one-shot HSE06 on r2SCAN+rVV10 orbitals and geometries gives a free-standing (100) film of 6 cation layers cut from β (C2/m) Ga2O3 (indexed on a 12.2 × 3.0 × 5.8 Å cell, 2×1 cell, bare, doped with 1 Si for Ga and 1 N for O per 35 Å² cell, dopants in the outermost cation layer) (remark: not checked against measurements) a solution energy (taking up α-cristobalite and NH3 and giving off β-Ga2O3 and H2O) of 2.333 eV per Si.
PBEsol on r2SCAN+rVV10 geometries predicts that a free-standing (-111) film of 6 cation layers cut from monoclinic (P21/c) Hf0.5Zr0.5O2 (Hf and Zr in alternate planes, with 2 H2O taken up on each face, doped with 1 Si for Hf per 44 Å² cell, dopants in the middle layers) (remark: not checked against measurements) has a Si dopant formation energy with α-cristobalite as the source and m-HfO2 as the sink of 1.984 eV per Si.
PBEsol on r2SCAN+rVV10 geometries gives a free-standing (101) film of 6 cation layers cut from tetragonal (P42/nmc) ZrO2 (indexed on a 3.6 × 3.6 × 5.2 Å cell, 1×2 cell, bare, doped with 1 Si for Zr per 91 Å² cell, dopants in the second cation layer) (remark: not checked against measurements) a Si dopant formation energy with α-cristobalite as the source and m-ZrO2 as the sink of 0.557 eV per Si and a ΔE_vac(doped) − ΔE_vac(undoped) with ΔE_vac taken as dopant-side face minus far face of 0.07 eV.